Simulation summary

* wurtzite aluminium nitride, Ca<sub>Al</sub>–Ti<sub>Al</sub> pair, charge -1, spin 1/2, about Cs symmetry, nucleus: Al with 4 N at 1.84 to 1.90 Å, 3.16 Å from the atom with the most spin, mean of 2 alike: HSE06 quadrupole coupling eQVzz/h of ²⁷Al -3.10 MHz, field-gradient asymmetry η 0.54, net spin on the atom (in its Voronoi cell) 0.002 electrons, net s spin on the atom (in its PAW sphere) 0.001 electrons, net p spin on the atom (in its PAW sphere) 0.001 electrons
* theta-aluminium oxide, Hf<sub>Al</sub> defect, charge 0, spin 1/2, on the Al site with 6 O at a mean 1.93 Å, about Cs symmetry, nucleus: Al with 6 O at 1.81 to 1.99 Å, 3.05 Å from the atom with the most spin, mean of 2 alike: DD-PBE0 on HSE06 geometries quadrupole coupling eQVzz/h of ²⁷Al -5.01 MHz, net spin on the atom (in its Voronoi cell) 0.010 electrons